Calculated properties

Q: What does r2SCAN+rVV10 shifted to the HSE06 gap give for Ag2HgAuCl6 in P1?
A: The calculated onset above band gap is 0.06 eV, the onset of direct absorption at 10 per μm is 1.60 eV, the direct absorption at 589 nm is 9.3 per μm and the efficiency of an ideal solar cell 0.5 μm thick by direct absorption is 22.4 %.

Q: What does r2SCAN meta-GGA give for ordered LaGe0.5Si0.5 in Cmc21?
A: The wavelength (dip in reflectance) is 450 nm and the reflectance (dip in reflectance) is 42 %.

Q: What does r2SCAN+rVV10 give for NaTlTiCl6 in P312?
A: The mean electron mass is 4.00 m_e.

Task: estimate the r2SCAN meta-GGA result for LaSc4Cu5 in P4/mmm.
Answer: elastic constant (C11) 125 GPa, elastic constant (C12) 63.7 GPa, elastic constant (C13) 64.6 GPa, elastic constant (C33) 139 GPa, elastic constant (C44) 39.1 GPa and elastic constant (C66) 53.8 GPa

Q: What does r2SCAN+rVV10 give for NaPaSe2 in R-3m?
A: The energy of formation is -1.49 eV/atom.

Q: What does r2SCAN meta-GGA give for TiV2Fe3 in P4/mmm?
A: The energy of formation is -0.12 eV/atom.

Q: What does HSE06 hybrid DFT give for Sr3Ca2(PO4)3F in P1?
A: The calculated least direct gap is 7.26 eV and the calculated band gap with spin-orbit coupling is 7.25 eV.

Task: estimate the r2SCAN meta-GGA result for α-BaTi(PO4)2.
Answer: mean Bader charge (Ba) 1.72 e, mean Bader charge (Ti) 2.46 e, mean Bader charge (P) 3.89 e and mean Bader charge (O) -1.50 e

Task: estimate the HSE06 hybrid DFT result for La2(HPO3)3·2H2O in P-1.
Answer: calculated band gap 7.45 eV

Q: What does r2SCAN meta-GGA give for Sc6Rh2Ag in Immm?
A: The unscreened plasma energy of free electrons is 1.61 eV, the least unscreened plasma energy over polarisations is 1.37 eV, the lowest plasmon is 11.84 eV, the plasmonic quality −ε1/ε2 at 633 nm is 0.19, the sunlight absorbed by an opaque piece is 43 % and the daylight through a 10 nm film is 28 %.

Q: What does r2SCAN meta-GGA give for Ba2Mg3AlGe4 in P-4m2?
A: The reflectance (450 nm) is 54 %, the reflectance (550 nm) is 44 %, the reflectance (633 nm) is 42 % and the reflectance (650 nm) is 42 %.

Task: estimate the r2SCAN meta-GGA result for MgHfZr6 in P4/mmm.
Answer: shear modulus 39.2 GPa, Young's modulus 102 GPa, Poisson ratio 0.30, density 6.80 g/cm³, hydrostatic bulk modulus 85.9 GPa and universal anisotropy index 1.0

Q: What does r2SCAN+rVV10 give for K3Br2F in Pnma?
A: The field gradient Vzz (F) is -0.44 ×10²¹ V/m² and the field gradient's asymmetry (F) is 0.16.

Task: estimate the r2SCAN+rVV10 result for AuSnSe2 in R-3m.
Answer: energy of formation -0.14 eV/atom

Q: What does r2SCAN meta-GGA give for Hf2Pt2AlSb in I-42d?
A: The calculated least direct gap with spin-orbit coupling is 1.03 eV.

Task: estimate the r2SCAN meta-GGA result for Cs3Ba2NpO6 in C2/m.
Answer: electron mass (at 9° from the normal to the bc plane) 2.6 m_e, electron mass (at 9° from c) 2.9 m_e and electron mass (along b) 8.3 m_e